Within optB86b-vdW, Pb_{Ta} in MAX-phase Ta₂GaC (1 out of 16) is found to have a density of states within about 0.4 eV of the Fermi level of 0.383 states/eV per atom.

A two-dimensional (2D) nanosheet of SiSe₂ (P4̄m2, No. 115) (thickness of 3 layers) was studied in rVV10, where its mean electron effective mass equals 0.19 m_e.

Within HSE06, neutral Yᵢ in Y₂Pd₄ZnSi₃ (P4̄m2, No. 115) (pure-element reservoirs, 30-atom supercell) (remark: doubtful: it includes the strain energy of another functional's geometry) is found to have a formation energy of 2.86 eV.

W substituting for Sc in Sc2IrCu (Fm-3m) (1 in 16) was studied in PBEsol, where its substitution energy equals 2.28 eV.

Within HSEsol, the (100) surface of CaNiPN (P4/nmm) (9.0 Å film) is found to have a calculated band gap of 0.00 eV.

L12 Ni₃Ge (Pm3̄m, No. 221) was studied in PBEsol, where its density of states within about 0.4 eV of the Fermi level equals 0.694 states/eV per atom.

In₃GaAlSb₅(100) surface (Imm2, No. 44) (slab thickness = 6.8 Å) was studied in vdW-DF3-opt1, where its ionization energy equals 4.76 eV.

Within PBEsol, neutral V_{Ru} in LaRuIn₅ (P4/mmm, No. 123) (pure-element reservoirs, 28-atom supercell) is found to have a formation energy of 0.67 eV.

Within SCAN+rVV10, Ru_{Co} (14-fold site) in UCo₅Si₃ (P4/mmm, No. 123) (dopant: Ru, 5%) is found to have a density of states within about 0.4 eV of the Fermi level of 0.959 states/eV per atom, a spin polarisation near the Fermi level of 53.63 %, a net spin moment of the cell of 28.63 μB and a largest spin moment on one atom of 2.059 μB.

Within optB86b-vdW, Cu₅Al₂Si(100) surface (I4/mmm, No. 139) (slab thickness = 9.4 Å) (remark: doubtful) is found to have a density of states within about 0.2 eV of the Fermi level of 0.375 states/eV per atom.

Mg₂Rh₂Zn (P4/mbm, No. 127) was studied in r2SCAN, where its volume equals 16.0 Å³/atom.

Within PBEsol, BaMoFeP₂ (I4̄m2, No. 119) is found to have a net magnetic moment of 0.42 μB/atom.